Simulation summary

Within r²SCAN+D3(BJ)-ATM+SOC, orthorhombic WPd4Au (110) in Pmmm (6.8 Å thin film) is found to have a work function of 5.10 eV.
A Fe-for-Zn substitution (site 1 of 4) in monoclinic Cd3Zn4O7 in Cm (1/12 substitution) was studied in r²SCAN (remark: doubtful: the moment doesn't fit the electron count, so bands are partly filled on this k-mesh), where its total spin moment per cell equals 4.64 μB and its maximum atom-resolved spin moment equals 3.718 μB.
monoclinic Pt2Co4NiIr3Al10 in Cm was studied in GGA-PBEsol, where its mean Ni–neighbor distance (8 nearest neighbors) equals 2.470 Å and its mean Ir–neighbor distance (8 nearest neighbors) equals 2.558 Å.
Within PET-OMat-S (machine-learned potential), tetragonal ScNbCo2 in P4/mmm is found to have a heat of formation of -0.21 eV/atom.